Simulation summary

We ran HSE06@PBE on the (11-20) surface of Al3As2Sb in P3m1 (6.2 Å film) and found that its electron affinity (EA) is 4.82 eV. We ran GGA-PBEsol on C(110) in No. 227 (H-terminated 6.3 Å slab) and found that its electron affinity (EA) is 1.03 eV.